{"compound": "indium gallium aluminum nitride (In₂GaAl₂N₅)", "space_group": "R3m", "method": "LDA", "orientationally averaged effective hole mass (harmonic average) [mₑ]": 0.430}